formula	symmetry	system	theory	remark	result
hexagonal Hf2NTi	P63/mmc, No. 194	(10-10) face	DFT (r2SCAN)	on (10−10), next to Hf and Ti	DFT-r2SCAN energy of side-by-side H2O dissociation products -4.00 eV
orthorhombic BaO3	Aea2, No. 41	-	hybrid DFT (HSE06)	-	magnetization M 0.0 μB per atom
FeCo3Al2	P-3m1	-	DFT (r2SCAN)	-	volume per atom 11 Å³ per atom
anti-Ruddlesden–Popper As2Ca4O	I4/mmm, No. 139	-	an optimally tuned hybrid with spin-orbit coupling	-	theoretical electronic band gap 2.2 eV
KLaO2	R-3m	-	hybrid DFT (HSE06)	-	enthalpy of formation -2.7 eV atom⁻¹
orthorhombic Ag2Bi2Ca	Cmcm, No. 63	(010) face	DFT (r2SCAN)	on the Ca side of (010), N next to Ca, H to Bi and Ca	r2SCAN E_act for NH3_ads dissociation 1.89 eV; dissociative adsorption barrier of gas-phase NH3 (r2SCAN) 1.12 eV; energy of the NH3 dissociation transition state with the r2SCAN functional 1.119 eV
orthorhombic AsErSe	Pnma, No. 62	-	DFT (r2SCAN)	-	modulus of elasticity in shear 56 GPa; Young's modulus of elasticity 136 GPa
hexagonal Ir2LaP	P6222, No. 180	-	DFT (r2SCAN)	-	modulus of elasticity in shear 51 GPa; Young's modulus of elasticity 141 GPa
monoclinic Bi8Ga15P8Rh	C2, No. 5	-	r²SCAN+rVV10	-	magnetization M 0.0 μB per atom
tetragonal AlGaP2	P-4m2, No. 115	(100) face	HSE06, as a correction to r²SCAN+rVV10	-	ionization energy (HSE06) 5.96 eV; electron affinity χ of the lowest-energy surface calculated with HSE06 3.73 eV
MgIrB	P6222	-	DFT (r2SCAN)	-	enthalpy of formation -0.5 eV atom⁻¹
cubic CaCd12Mg3Te16	I-43m, No. 217	(321) face	DFT (r2SCAN)	-	E_surf 0.4 J/m²